DFT results

Task: estimate the r²SCAN result for Zn at the Ge position (4-fold site) in Pt2YGe2 [Cmme] (1 in 12).
Answer: density of states N(E) averaged over approximately EF ± 0.4 eV 0.422 states/eV per atom

Task: estimate the HSEsol result for the (010) surface of Ga3NPAs [Imm2] (7.4 Å film) (remark: doubtful: it includes the strain energy of another functional's geometry).
Answer: surface energy γ 0.74 J m-2

Q: What does PBEsol give for BiMnCa2O6(0 1 0) surface [C2/m] (5.6 Å film) (remark: not the ground state)?
A: The surface energy γ is 0.54 J m-2.

Task: estimate the LDA result for ZrIn2I6 [R-3] (remark: doubtful).
Answer: hole effective mass (harmonic mean over directions) 0.520 m0

Task: estimate the PBEsol result for Nb at the vanadium position in Rh6WV [P-6m2] (1 in 6).
Answer: density of states N(E) averaged over approximately EF ± 0.4 eV 0.676 states/eV per atom

Task: estimate the GAM result for a (001) film of MgIn8 (about 10 Å thick, with Ga for the outermost In) (remark: doubtful).
Answer: electron work function 3.86 eV

Q: What does r²SCAN give for a sheet of CaTlTeI (remark: doubtful)?
A: The electron affinity χ is 3.45 eV.

Task: estimate the HSE06 result for Ta at the Zr position in SnCu2Zr [P6_3/mmc] (1 in 8).
Answer: density of states N(E) averaged over approximately EF ± 0.4 eV 0.288 states/eV per atom

Q: What does r²SCAN+SOC give for the (110) surface of TiV2Mo [Fm-3m] (6.5 Å film) (remark: doubtful: it includes the strain energy of another functional's geometry)?
A: The surface energy γ is 2.46 J m-2.

Task: estimate the HSE06 result for In2Zn5TeSe7 [Cm].
Answer: ΔEf -0.75 eV per atom

Q: What does r²SCAN+D3(BJ) give for Sc at the Zr position in TiZrSe4 [P2/m] (1 in 4)?
A: The density of states N(E) averaged over approximately EF ± 0.4 eV is 0.195 states/eV per atom.

Q: What does r²SCAN give for CdScCsCl6(11-20) surface [P312] (6.7 Å film)?
A: The electron affinity χ is 3.71 eV.